* gaseous ZrEt4, name: tetraethylzirconium: binary-encounter-Bethe (BEB) theory on Hartree-Fock orbitals with an ωB97M-V threshold (remark: not checked against measurements; Hartree-Fock's electronic state may differ from DFT's) ⟨σ$_{ion}$ v⟩ for Maxwellian electrons at kT_e = 2 eV 1.1e-15 m³/s, ⟨σ$_{ion}$ v⟩ for Maxwellian electrons at kT_e = 3 eV 7.4e-15 m³/s, ⟨σ$_{ion}$ v⟩ for Maxwellian electrons at kT_e = 5 eV 4.3e-14 m³/s, ⟨σ$_{ion}$ v⟩ for Maxwellian electrons at kT_e = 10 eV 2.1e-13 m³/s
* gaseous WO2Me, name: methyldioxotungsten: binary-encounter-Bethe (BEB) theory on Hartree-Fock orbitals with an ωB97M-V threshold (remark: not checked against measurements; Hartree-Fock's electronic state may differ from DFT's) ⟨σ$_{ion}$ v⟩ for Maxwellian electrons at kT_e = 2 eV 1.4e-16 m³/s, ⟨σ$_{ion}$ v⟩ for Maxwellian electrons at kT_e = 3 eV 1.3e-15 m³/s, ⟨σ$_{ion}$ v⟩ for Maxwellian electrons at kT_e = 5 eV 9.6e-15 m³/s, ⟨σ$_{ion}$ v⟩ for Maxwellian electrons at kT_e = 10 eV 5.6e-14 m³/s
* gaseous Htriaz, name: 1,3-diisopropyltriazene: binary-encounter-Bethe (BEB) theory on Hartree-Fock orbitals with an ωB97M-V threshold (remark: not checked against measurements) ⟨σ$_{ion}$ v⟩ for Maxwellian electrons at kT_e = 2 eV 4.1e-16 m³/s, ⟨σ$_{ion}$ v⟩ for Maxwellian electrons at kT_e = 3 eV 3.3e-15 m³/s, ⟨σ$_{ion}$ v⟩ for Maxwellian electrons at kT_e = 5 eV 2.3e-14 m³/s, ⟨σ$_{ion}$ v⟩ for Maxwellian electrons at kT_e = 10 eV 1.3e-13 m³/s
* gaseous Nb(vinyl)F4, name: tetrafluoro(vinyl)niobium: binary-encounter-Bethe (BEB) theory on Hartree-Fock orbitals with an ωB97M-V threshold (remark: not checked against measurements; Hartree-Fock's electronic state may differ from DFT's) ⟨σ$_{ion}$ v⟩ for Maxwellian electrons at kT_e = 2 eV 8.9e-17 m³/s, ⟨σ$_{ion}$ v⟩ for Maxwellian electrons at kT_e = 3 eV 9.1e-16 m³/s, ⟨σ$_{ion}$ v⟩ for Maxwellian electrons at kT_e = 5 eV 7.7e-15 m³/s, ⟨σ$_{ion}$ v⟩ for Maxwellian electrons at kT_e = 10 eV 5.2e-14 m³/s
* gaseous SnCl2Br2, name: dibromodichlorotin: binary-encounter-Bethe (BEB) theory on Hartree-Fock orbitals with an ωB97M-V threshold (remark: not checked against measurements) ⟨σ$_{ion}$ v⟩ for Maxwellian electrons at kT_e = 2 eV 2.6e-16 m³/s, ⟨σ$_{ion}$ v⟩ for Maxwellian electrons at kT_e = 3 eV 2.8e-15 m³/s, ⟨σ$_{ion}$ v⟩ for Maxwellian electrons at kT_e = 5 eV 2.1e-14 m³/s, ⟨σ$_{ion}$ v⟩ for Maxwellian electrons at kT_e = 10 eV 1.2e-13 m³/s
* gaseous AsH(NMe2), name: (dimethylamido)hydridoarsenic: binary-encounter-Bethe (BEB) theory on Hartree-Fock orbitals with an ωB97M-V threshold (remark: not checked against measurements) ⟨σ$_{ion}$ v⟩ for Maxwellian electrons at kT_e = 2 eV 7.7e-16 m³/s, ⟨σ$_{ion}$ v⟩ for Maxwellian electrons at kT_e = 3 eV 4.2e-15 m³/s, ⟨σ$_{ion}$ v⟩ for Maxwellian electrons at kT_e = 5 eV 2.1e-14 m³/s, ⟨σ$_{ion}$ v⟩ for Maxwellian electrons at kT_e = 10 eV 9.3e-14 m³/s
* gaseous IrO2, name: iridium dioxide: binary-encounter-Bethe (BEB) theory on Hartree-Fock orbitals with an ωB97M-V threshold (remark: not checked against measurements; its ionization threshold is unsure; Hartree-Fock's electronic state may differ from DFT's) ⟨σ$_{ion}$ v⟩ for Maxwellian electrons at kT_e = 2 eV 6.5e-17 m³/s, ⟨σ$_{ion}$ v⟩ for Maxwellian electrons at kT_e = 3 eV 7.3e-16 m³/s, ⟨σ$_{ion}$ v⟩ for Maxwellian electrons at kT_e = 5 eV 6.2e-15 m³/s, ⟨σ$_{ion}$ v⟩ for Maxwellian electrons at kT_e = 10 eV 3.9e-14 m³/s
* gaseous Nb(OH)2, name: dihydroxoniobium: binary-encounter-Bethe (BEB) theory on Hartree-Fock orbitals with an ωB97M-V threshold (remark: not checked against measurements; Hartree-Fock's electronic state may differ from DFT's) ⟨σ$_{ion}$ v⟩ for Maxwellian electrons at kT_e = 2 eV 7.6e-16 m³/s, ⟨σ$_{ion}$ v⟩ for Maxwellian electrons at kT_e = 3 eV 3.8e-15 m³/s, ⟨σ$_{ion}$ v⟩ for Maxwellian electrons at kT_e = 5 eV 1.7e-14 m³/s, ⟨σ$_{ion}$ v⟩ for Maxwellian electrons at kT_e = 10 eV 7.1e-14 m³/s
* gaseous Ir(PF3), name: (trifluorophosphine)iridium: binary-encounter-Bethe (BEB) theory on Hartree-Fock orbitals with an ωB97M-V threshold (remark: not checked against measurements; Hartree-Fock's electronic state may differ from DFT's) ⟨σ$_{ion}$ v⟩ for Maxwellian electrons at kT_e = 2 eV 4.2e-16 m³/s, ⟨σ$_{ion}$ v⟩ for Maxwellian electrons at kT_e = 3 eV 2.9e-15 m³/s, ⟨σ$_{ion}$ v⟩ for Maxwellian electrons at kT_e = 5 eV 1.6e-14 m³/s, ⟨σ$_{ion}$ v⟩ for Maxwellian electrons at kT_e = 10 eV 7.7e-14 m³/s
* gaseous SeF4, name: selenium tetrafluoride: binary-encounter-Bethe (BEB) theory on Hartree-Fock orbitals with an ωB97M-V threshold (remark: not checked against measurements) ⟨σ$_{ion}$ v⟩ for Maxwellian electrons at kT_e = 2 eV 1.4e-17 m³/s, ⟨σ$_{ion}$ v⟩ for Maxwellian electrons at kT_e = 3 eV 2.2e-16 m³/s, ⟨σ$_{ion}$ v⟩ for Maxwellian electrons at kT_e = 5 eV 2.6e-15 m³/s, ⟨σ$_{ion}$ v⟩ for Maxwellian electrons at kT_e = 10 eV 2.3e-14 m³/s
* gaseous Sn(dmamp)2, name: bis(1-dimethylamino-2-methyl-2-propoxo)tin: binary-encounter-Bethe (BEB) theory on Hartree-Fock orbitals with an ωB97M-V threshold (remark: not checked against measurements) ⟨σ$_{ion}$ v⟩ for Maxwellian electrons at kT_e = 2 eV 1.4e-15 m³/s, ⟨σ$_{ion}$ v⟩ for Maxwellian electrons at kT_e = 3 eV 8.7e-15 m³/s, ⟨σ$_{ion}$ v⟩ for Maxwellian electrons at kT_e = 5 eV 5.2e-14 m³/s, ⟨σ$_{ion}$ v⟩ for Maxwellian electrons at kT_e = 10 eV 2.8e-13 m³/s
* gaseous In(O2CH)2, name: bis(formato)indium: binary-encounter-Bethe (BEB) theory on Hartree-Fock orbitals with an ωB97M-V threshold (remark: not checked against measurements) ⟨σ$_{ion}$ v⟩ for Maxwellian electrons at kT_e = 2 eV 2.1e-16 m³/s, ⟨σ$_{ion}$ v⟩ for Maxwellian electrons at kT_e = 3 eV 1.6e-15 m³/s, ⟨σ$_{ion}$ v⟩ for Maxwellian electrons at kT_e = 5 eV 1.1e-14 m³/s, ⟨σ$_{ion}$ v⟩ for Maxwellian electrons at kT_e = 10 eV 6.4e-14 m³/s
* gaseous TeI4, name: tellurium tetraiodide: binary-encounter-Bethe (BEB) theory on Hartree-Fock orbitals with an ωB97M-V threshold (remark: not checked against measurements) ⟨σ$_{ion}$ v⟩ for Maxwellian electrons at kT_e = 2 eV 1.6e-15 m³/s, ⟨σ$_{ion}$ v⟩ for Maxwellian electrons at kT_e = 3 eV 1.1e-14 m³/s, ⟨σ$_{ion}$ v⟩ for Maxwellian electrons at kT_e = 5 eV 5.7e-14 m³/s, ⟨σ$_{ion}$ v⟩ for Maxwellian electrons at kT_e = 10 eV 2.4e-13 m³/s
* gaseous CrO3, name: chromium trioxide: binary-encounter-Bethe (BEB) theory on Hartree-Fock orbitals with an ωB97M-V threshold (remark: not checked against measurements; its ionization threshold is unsure; Hartree-Fock's electronic state may differ from DFT's) ⟨σ$_{ion}$ v⟩ for Maxwellian electrons at kT_e = 2 eV 3.9e-17 m³/s, ⟨σ$_{ion}$ v⟩ for Maxwellian electrons at kT_e = 3 eV 4.9e-16 m³/s, ⟨σ$_{ion}$ v⟩ for Maxwellian electrons at kT_e = 5 eV 4.6e-15 m³/s, ⟨σ$_{ion}$ v⟩ for Maxwellian electrons at kT_e = 10 eV 3.2e-14 m³/s
* gaseous Al(SiH3)2, name: bis(silyl)aluminium: binary-encounter-Bethe (BEB) theory on Hartree-Fock orbitals with an ωB97M-V threshold (remark: not checked against measurements) ⟨σ$_{ion}$ v⟩ for Maxwellian electrons at kT_e = 2 eV 1.1e-15 m³/s, ⟨σ$_{ion}$ v⟩ for Maxwellian electrons at kT_e = 3 eV 6.1e-15 m³/s, ⟨σ$_{ion}$ v⟩ for Maxwellian electrons at kT_e = 5 eV 3e-14 m³/s, ⟨σ$_{ion}$ v⟩ for Maxwellian electrons at kT_e = 10 eV 1.2e-13 m³/s
* gaseous MoOBr4, name: tetrabromooxomolybdenum: binary-encounter-Bethe (BEB) theory on Hartree-Fock orbitals with an ωB97M-V threshold (remark: not checked against measurements; Hartree-Fock's electronic state may differ from DFT's) ⟨σ$_{ion}$ v⟩ for Maxwellian electrons at kT_e = 2 eV 4.5e-16 m³/s, ⟨σ$_{ion}$ v⟩ for Maxwellian electrons at kT_e = 3 eV 4.1e-15 m³/s, ⟨σ$_{ion}$ v⟩ for Maxwellian electrons at kT_e = 5 eV 2.8e-14 m³/s, ⟨σ$_{ion}$ v⟩ for Maxwellian electrons at kT_e = 10 eV 1.4e-13 m³/s
* gaseous MeCN, name: acetonitrile: binary-encounter-Bethe (BEB) theory on Hartree-Fock orbitals with an ωB97M-V threshold (remark: not checked against measurements) ⟨σ$_{ion}$ v⟩ for Maxwellian electrons at kT_e = 2 eV 5.5e-17 m³/s, ⟨σ$_{ion}$ v⟩ for Maxwellian electrons at kT_e = 3 eV 6.2e-16 m³/s, ⟨σ$_{ion}$ v⟩ for Maxwellian electrons at kT_e = 5 eV 5.3e-15 m³/s, ⟨σ$_{ion}$ v⟩ for Maxwellian electrons at kT_e = 10 eV 3.3e-14 m³/s
* gaseous MoO2(Me-amd)2, name: bis(N,N'-dimethylacetamidinato)dioxomolybdenum: binary-encounter-Bethe (BEB) theory on Hartree-Fock orbitals with an ωB97M-V threshold (remark: not checked against measurements; Hartree-Fock's electronic state may differ from DFT's) ⟨σ$_{ion}$ v⟩ for Maxwellian electrons at kT_e = 2 eV 8.3e-16 m³/s, ⟨σ$_{ion}$ v⟩ for Maxwellian electrons at kT_e = 3 eV 5.9e-15 m³/s, ⟨σ$_{ion}$ v⟩ for Maxwellian electrons at kT_e = 5 eV 3.8e-14 m³/s, ⟨σ$_{ion}$ v⟩ for Maxwellian electrons at kT_e = 10 eV 2.1e-13 m³/s
* gaseous Ag(MeCp), name: (methylcyclopentadienyl)silver: binary-encounter-Bethe (BEB) theory on Hartree-Fock orbitals with an ωB97M-V threshold (remark: not checked against measurements; Hartree-Fock's electronic state may differ from DFT's) ⟨σ$_{ion}$ v⟩ for Maxwellian electrons at kT_e = 2 eV 1.7e-15 m³/s, ⟨σ$_{ion}$ v⟩ for Maxwellian electrons at kT_e = 3 eV 8.5e-15 m³/s, ⟨σ$_{ion}$ v⟩ for Maxwellian electrons at kT_e = 5 eV 3.8e-14 m³/s, ⟨σ$_{ion}$ v⟩ for Maxwellian electrons at kT_e = 10 eV 1.6e-13 m³/s
* gaseous MoI4, name: molybdenum tetraiodide: binary-encounter-Bethe (BEB) theory on Hartree-Fock orbitals with an ωB97M-V threshold (remark: not checked against measurements; its ionization threshold is unsure; Hartree-Fock's electronic state may differ from DFT's) ⟨σ$_{ion}$ v⟩ for Maxwellian electrons at kT_e = 2 eV 1.3e-15 m³/s, ⟨σ$_{ion}$ v⟩ for Maxwellian electrons at kT_e = 3 eV 8.8e-15 m³/s, ⟨σ$_{ion}$ v⟩ for Maxwellian electrons at kT_e = 5 eV 4.9e-14 m³/s, ⟨σ$_{ion}$ v⟩ for Maxwellian electrons at kT_e = 10 eV 2.2e-13 m³/s
* gaseous Ru(C4H6), name: (butadiene)ruthenium: binary-encounter-Bethe (BEB) theory on Hartree-Fock orbitals with an ωB97M-V threshold (remark: not checked against measurements; Hartree-Fock's electronic state may differ from DFT's) ⟨σ$_{ion}$ v⟩ for Maxwellian electrons at kT_e = 2 eV 1.6e-15 m³/s, ⟨σ$_{ion}$ v⟩ for Maxwellian electrons at kT_e = 3 eV 8e-15 m³/s, ⟨σ$_{ion}$ v⟩ for Maxwellian electrons at kT_e = 5 eV 3.6e-14 m³/s, ⟨σ$_{ion}$ v⟩ for Maxwellian electrons at kT_e = 10 eV 1.5e-13 m³/s
* gaseous FeCpH(CO), name: carbonyl(cyclopentadienyl)hydridoiron: binary-encounter-Bethe (BEB) theory on Hartree-Fock orbitals with an ωB97M-V threshold (remark: not checked against measurements; Hartree-Fock's electronic state may differ from DFT's) ⟨σ$_{ion}$ v⟩ for Maxwellian electrons at kT_e = 2 eV 5.9e-16 m³/s, ⟨σ$_{ion}$ v⟩ for Maxwellian electrons at kT_e = 3 eV 3.8e-15 m³/s, ⟨σ$_{ion}$ v⟩ for Maxwellian electrons at kT_e = 5 eV 2.2e-14 m³/s, ⟨σ$_{ion}$ v⟩ for Maxwellian electrons at kT_e = 10 eV 1.1e-13 m³/s
* gaseous LaCl2(OiPr), name: dichloro(isopropoxo)lanthanum: binary-encounter-Bethe (BEB) theory on Hartree-Fock orbitals with an ωB97M-V threshold (remark: not checked against measurements; Hartree-Fock's electronic state may differ from DFT's) ⟨σ$_{ion}$ v⟩ for Maxwellian electrons at kT_e = 2 eV 3.9e-16 m³/s, ⟨σ$_{ion}$ v⟩ for Maxwellian electrons at kT_e = 3 eV 3.6e-15 m³/s, ⟨σ$_{ion}$ v⟩ for Maxwellian electrons at kT_e = 5 eV 2.6e-14 m³/s, ⟨σ$_{ion}$ v⟩ for Maxwellian electrons at kT_e = 10 eV 1.4e-13 m³/s
* gaseous InCl2(OtBu), name: (tert-butoxo)dichloroindium: binary-encounter-Bethe (BEB) theory on Hartree-Fock orbitals with an ωB97M-V threshold (remark: not checked against measurements) ⟨σ$_{ion}$ v⟩ for Maxwellian electrons at kT_e = 2 eV 2.7e-16 m³/s, ⟨σ$_{ion}$ v⟩ for Maxwellian electrons at kT_e = 3 eV 2.8e-15 m³/s, ⟨σ$_{ion}$ v⟩ for Maxwellian electrons at kT_e = 5 eV 2.2e-14 m³/s, ⟨σ$_{ion}$ v⟩ for Maxwellian electrons at kT_e = 10 eV 1.3e-13 m³/s